Calculated properties

compound & space group & case & functional & remark & result \\
\hline
*RhCl(PF3)2 → *Rh(PF3)2 + *Cl on CH3*-precovered Rh(211), 7.9 CH3* nm⁻² & - & surface cell area 1.78 nm² & r2SCAN+rVV10//rev-vdW-DF2 & the same calculation in rev-vdW-DF2 missed its lab check on clean surfaces' barriers; the layer rearranges into a higher form than its reference, and a lower one may exist; a pose with a barely broken bond is lower; an adsorbed state may be short-lived; the barrier may be too high, as the path starts above the reactants' lowest state; the saddle has no imaginary mode on a rigid slab; the search may have missed a lower arrangement of the layer; the slab's lower magnetic state isn't used & activation barrier relative to the adsorbed reactant 0.66 eV \\
hydroxylated α-cristobalite SiO$_{2}$(101) (single silanols, 4.9 OH/nm²) & - & C atom (in C2H4Ga; bonded to 2 H, C and Ga; one of 2 alike) of the adsorbed product of the step O-GaEt2* → O-Ga(CH2CH2)* + C2H6 (earlier: GaEt3 binds at O-H and loses Et as C2H6), coverage 0.61 per nm² & PBEsol ΔSCF on r2SCAN+rVV10 geometries & not checked against measurements; the product may have lower forms & carbon 1s core-level binding energy shift relative to C with 2 H, C and Ga neighbours in gaseous triethylgallium -0.49 eV \\
CuCl surface with (110) orientation & - & reaction Cu* + Cl* + SMe2(g) → Cu vacancy + CuCl(SMe2)(g) at a top Cu atom (originally bonded to 3 Cl), 1.60 nm² cell & ωB97M-V//r2SCAN+rVV10 & not checked against measurements; the whole slab distorted, so it may not be the real surface & overall ΔE per removed atom 1.02 eV \\
clean p(2×2)-reconstructed Si$_{0.5}$Ge$_{0.5}$(100) surface with asymmetric dimers & - & surface Si atom (bonded to Si and 2 Ge, and to C of the adsorbate; 0.4 Å below the adsorbate-free surface's top heavy atom) beside reacted AlMe2Cl (split into CH3AlCl (on Ge and Si) and CH3 (on Si)), coverage 0.82 per nm² & PBEsol ΔSCF on r2SCAN+rVV10 geometries & its lab check passed, but had no case like this; one random arrangement of the alloy; other products may be lower & E$_{B}$(Si 2p3/2) (adsorbate-free surface E$_{vac}$ = 0, calibrated to one experimental line) 104.49 eV; binding energy offset of the silicon 2p3/2 photoemission peak from the substrate's own peak 0.19 eV \\
gaseous Mo(C2H5)2Cl2 & - & - & ωB97X-D3(BJ) & - & electric dipole moment 5.66 D \\
bare (111)-oriented iridium surface & - & ordered monolayer of the amine C10H6F17N (R-NH2 → RNH2*, R = 1H,1H,2H,2H-perfluorodecyl), 3.14 molecules per nm², 2 per cell & optB88-vdW on rev-vdW-DF2 geometries & this kind of calculation missed its lab check; such changes were mostly too negative; noisy by about 0.05 eV & change in work function after coating (Δφ) -1.67 eV \\
Al1 As1 & F-43m & lattice As atom given an initial recoil energy, bonded to 4 Al, 144-atom cell at 0 K, kicked along [0.17 -1 0.01], 48° from pointing at a bonded neighbour, on a line that passes 1.6 Å from the Al atom 4.4 Å ahead, one trajectory after a recoil of 17.2 eV & r2SCAN molecular dynamics & - & E$_{kin}$ of the PKA at 6.41 fs 16.25 eV; E$_{kin}$ of the PKA at 8.15 fs 15.71 eV; E$_{kin}$ of the PKA at 11.72 fs 14.43 eV; E$_{kin}$ of the PKA at 19.39 fs 11.78 eV; E$_{kin}$ of the PKA at 27.86 fs 9.73 eV; E$_{kin}$ of the PKA at 39.62 fs 7.94 eV \\
WC & P-6m2 & randomly placed Mo atoms on W sites, 11.8 per 100 lattice sites, or 24% of the W sites & r2SCAN on PBEsol geometries & - & density of states at the Fermi level 0.15 states/(eV atom) \\